Computed values

Task: estimate the HSE06 hybrid DFT result for hexagonal FeZn2Al6 (space group No. 189).
Answer: mean density of states in a window of roughly ±0.2 eV centred on EF 0.293 states/eV per atom

Q: What does r2SCAN+SOC give for orthorhombic Zr2Ti2Zn (space group No. 65) (same cell size and shape as Zr2Ti2Ag)?
A: The mean density of states in a window of roughly ±0.2 eV centred on EF is 1.161 states/eV per atom.

Q: What does WC give for tetragonal NpS2 (space group No. 129)?
A: The mean density of states in a window of roughly ±0.2 eV centred on EF is 1.849 states/eV per atom, the spin polarisation in the vicinity of the Fermi level is 84.38 % and the largest atomic spin magnetic moment is 3.402 Bohr magnetons.

Q: What does MS1 give for hexagonal Pt2Si3 (space group No. 194) ((10-10)-plane biaxial strain: +3%)?
A: The mean density of states in a window of roughly ±0.2 eV centred on EF is 0.290 states/eV per atom, the strain energy is 23.27 meV/atom and the mean in-plane stress (negative in compression) is 7.818 GPa.

Q: What does r2SCAN meta-GGA give for half-Heusler MgCuSb (space group F-43m) (+3% biaxial strain in the (001) plane, other dimensions held)?
A: The mean density of states in a window of roughly ±0.2 eV centred on EF is 0.118 states/eV per atom, the strain energy is 16.90 meV/atom and the mean in-plane stress (negative in compression) is 4.366 GPa.

Q: What does rSCAN give for Pd2Pb (space group P63/mmc) (remark: doubtful: the average over energy may be far from the value at the Fermi level itself, and can even change the other way)?
A: The mean density of states in a window of roughly ±0.2 eV centred on EF is 0.475 states/eV per atom.

Q: What does GGA-PBEsol give for tetragonal AuCu4 (space group No. 139)?
A: The mean density of states in a window of roughly ±0.2 eV centred on EF is 0.286 states/eV per atom, the G_VRH is 50.09 GPa, the VRH-averaged elastic modulus E is 136.6 GPa, the elastic stiffness constant C11 is 254.3 GPa, the elastic stiffness constant C12 is 110.5 GPa and the elastic stiffness constant C13 is 154.2 GPa.

Task: estimate the WC result for tetragonal La2Ni4CoSi3 (space group No. 115).
Answer: mean density of states in a window of roughly ±0.2 eV centred on EF 0.896 states/eV per atom, spin polarisation in the vicinity of the Fermi level -22.27 % and largest atomic spin magnetic moment 1.666 Bohr magnetons